Computed values

Calculations on CuBe<sub>2</sub>AlSe<sub>4</sub> (space group Pmn2<sub>1</sub>) with r2SCAN meta-GGA yield a heat of formation of -0.8 eV/atom.
With r²SCAN+D3, we obtain for ZrI<sub>2</sub> (space group P-1) a heat of formation of -1.0 eV/atom. In experiments on ZrI2 (phase not stated), the formation enthalpy is -259.41 kJ/mol (298 K).
With r2SCAN meta-GGA, we obtain for ZrPd<sub>2</sub>Zn (space group I4/mmm) (without spin polarization) a heat of formation of -0.7 eV/atom.
With r2SCAN meta-GGA, we obtain for PtRh<sub>2</sub>O<sub>4</sub> (space group I4<sub>1</sub>/amd) a heat of formation of -0.5 eV/atom.